Simulation summary

Task: estimate the DFT (r2SCAN) result for an In atom (bonded to 5 O at 2.04 to 2.15 Å) in amorphous ternary oxide containing indium and zinc in a mole ratio of 2 to 1 (quenched structure 8, no defects) (remark: such values missed their lab check, which had only other elements; a learned potential made the glass).
Answer: ¹¹⁵In NQCC (C_Q) 226 MHz and quadrupole asymmetry parameter η 0.45